{"compound": "PtPd3", "space_group": "I4/mmm", "method": "LDA", "density of states within about 0.2 eV of the Fermi level [states/eV per atom]": 1.976, "mean Fermi velocity [10⁵ m/s]": 2.734, "energy relative to the Pm-3m structure [meV/atom]": 5.33}
{"compound": "W2P", "space_group": "I4/mcm", "method": "r2SCAN", "density of states within about 0.2 eV of the Fermi level [states/eV per atom]": 0.600}
{"compound": "Y3NiLi2Al3", "space_group": "P-62m", "system": "on the lattice of Y3NiZn2Al3", "method": "vdW-DF-cx", "density of states within about 0.2 eV of the Fermi level [states/eV per atom]": 0.941}
{"compound": "TiVSi", "space_group": "P4/nmm", "system": "+2% axial strain in the [100] direction", "method": "WC", "density of states within about 0.2 eV of the Fermi level [states/eV per atom]": 0.535}
{"compound": "ordered PtSSe0.5Te0.5", "space_group": "Pm", "method": "LAK", "density of states within about 0.2 eV of the Fermi level [states/eV per atom]": 0.127}
{"compound": "Ti2NbAu", "space_group": "Fm-3m", "method": "AM05", "density of states within about 0.2 eV of the Fermi level [states/eV per atom]": 0.666, "mean Fermi velocity [10⁵ m/s]": 2.906}
{"compound": "MgSc2Al", "space_group": "Fm-3m", "method": "SG4", "density of states within about 0.2 eV of the Fermi level [states/eV per atom]": 0.659, "mean Fermi velocity [10⁵ m/s]": 3.149}
{"compound": "BaCuAs2", "space_group": "Cmcm", "system": "lattice parameters set to BaPdAs2 values", "method": "HSE06", "density of states within about 0.2 eV of the Fermi level [states/eV per atom]": 0.213}